[HISS] V_O–2H complex near the interface of a-SiO2 on a-InGaZnO4, d_int = 6.4 Å (in a-InGaZnO4, from interface #1) (remark: one site in one model; a nearby site is lower; a lower state of another sort isn't counted; a lower structure may be missing; the passivant doesn't stay bonded at the defect; not checked against measurements): passivation energy gain relative to 2 free H atoms (positive = bound), for charge +2 both with and without the added atoms = 5.65 eV